Q: What does PBEsol give for Lu3ScSb4 in Pm-3m (-1.5% uniaxial strain along [111]) (remark: doubtful)?
A: The elastic strain energy is 0.071 meV/atom.

Q: What does HSE06+D3 give for gamma-indium monoselenide (uniaxially strained by -1% along [11̄00])?
A: The mean ε_trans is 0.216 %.